At the GGA-PBE level, HfZr₃Se₈ (space group P4/mmm, tetragonal) (at 5 GPa) (remark: doubtful) shows a mean density of states in a window of roughly ±0.4 eV centred on EF of 0.425 states/eV per atom.